Simulation summary

Within rVV10, a sheet of AuH4CoO4 (P-1) (1 layer) is found to have a VBM depth below vacuum of 3.6 eV.

Within PET-OMAD-S (machine-learned potential), Ta3Nb (#65) is found to have a ΔH_f of 0.0 eV per atom.

I substituting for Se (site 2 of 4) in TaMoSe4 (P-3m1) (1 in 24) was studied in PBE+D3(BJ), where its average DOS within approximately ±0.4 eV of the Fermi level equals 0.324 states/eV per atom.

Within GGA-PBEsol, the (001) surface plane of galena (PbS) (11.8 Å film) is found to have a calculated energy band gap of 1.1 eV. Experimentally, bulk PbS (Fm-3m) has a band gap of 0.41 eV (bulk).

Within PW91, an ultrathin sheet of HfSnSeSTe2 (remark: doubtful: it includes the strain energy of another functional's geometry) is found to have an E_mix (reference: HfSnSe2Te2 and HfSnS2Te2 sheets of the same type) of 1.367 meV/atom.

Within PET-OMat-S (machine-learned potential), Ni4Al2BiSb (Pm) is found to have an E_mix (ref. Ni2AlBi and Ni2AlSb, both Pmn21) of 14.10 meV/atom.

Within r²SCAN, V_{Au}× in Pt7Au (#225) (32-atom cell) is found to have an average DOS within approximately ±0.4 eV of the Fermi level of 1.200 states/eV per atom.

Se substituting for Te (site 2 of 2) in CsRbIn2Te4 (C2) (1 in 16) was studied in GGA-PBEsol, where its substitution energy E_sub equals -0.4 eV.

Within rSCAN, V_{Rh}× in RhCoAl2 (#123) (32-atom cell, from the pure elements) (remark: doubtful: it includes the strain energy of another functional's geometry) is found to have an energy of formation of 2.5 eV.

a (0001)-oriented hcp Zr surface (7.8 Å film) was studied in r²SCAN (remark: doubtful: it includes the strain energy of another functional's geometry), where its surface energy σ equals 1.8 J m⁻². Experimentally, Zr (α (hcp), P63/mmc) has a mean surface energy of 1.9 J/m².

Within HSE06@PBE, vacancy-ordered double perovskite Rb2PtCl6 is found to have a calculated maximum bandgap in the neighbourhood of the Fermi energy of 3.293 eV and a calculated gap between the highest occupied and lowest unoccupied levels of 3.293 eV.

Within r2SCAN+rVV10, V_{Sb}× (6-fold site) in Sb4S3Te3 (#2) (30-atom cell) is found to have a calculated maximum bandgap in the neighbourhood of the Fermi energy of 0.237 eV and a calculated gap between the highest occupied and lowest unoccupied levels of 0.000 eV.

Nb_{Ti} (site 2 of 2) in ZrTi3Si8 (#8) (1 in 6) was studied in GGA-PBEsol, where its a-axis length equals 7.131 Å, its b-axis lattice constant equals 7.196 Å, its c equals 7.096 Å, its mean dopant-site bond length (CN = 10) equals 2.685 Å and its volumetric strain based on volume per atom equals 0.528 %.

K8ZnHgP2As2 (#6) was studied in GGA-PBEsol, where its E_mix (ref. K4HgPAs and K4ZnPAs, both R3m) equals 1.226 meV/atom.

CsPbBr3 (#140) was studied in r2SCAN0, where its calculated maximum bandgap in the neighbourhood of the Fermi energy equals 3.575 eV and its calculated gap between the highest occupied and lowest unoccupied levels equals 3.575 eV.

Within GGA-PBE, a (010)-oriented Ga2Al3As2Sb3 surface (#8) (8.5 Å film) is found to have a mean nearest-neighbour distance of 2.557 Å, a geometric slab thickness excluding atomic radii of 7.244 Å and a separation of the closest pair of atoms of 2.455 Å.

Within rVV10, an ultrathin sheet of SnCuO2 (#99) (4 layers) (remark: doubtful) is found to have an average DOS within approximately ±0.2 eV of the Fermi level of 0.327 states/eV per atom.

a (001)-oriented cristobalite-type GeO2 surface (#92) (12.6 Å film) was studied in vdW-DF, where its VBM depth below vacuum equals 8.0 eV.

Within GGA-PBEsol, GaAlInB5N8 (#6) is found to have a calculated energy band gap of 2.5 eV.

Within GGA-PBEsol, In4AlP4As (#8) is found to have a mean atomic volume of 25 Å³ per atom.

Hg_{Al} (site 2 of 2) in D022 ZrAl3 (#139) (1 in 27) was studied in GGA-PBEsol (remark: doubtful: it includes the strain energy of another functional's geometry), where its substitution energy E_sub equals -0.1 eV.

Within PBEsol+D3, Li_{Ag}× (8-fold site) in LiAg3O2 (#72) (24-atom cell, from the pure elements) (remark: doubtful: it includes the strain energy of another functional's geometry) is found to have an energy of formation of -2.1 eV.

A slab model of the (10-10) surface of AgTiGe (about 12 Å thick (on the ordered crystal's own axes)) was studied in WC, where its total magnetic moment per atom equals 0.1 Bohr magnetons per atom.

Within GGA-PBE, a (110)-oriented TiRuNiGa surface (#99) (6.5 Å film) is found to have a workfunction of 4.6 eV.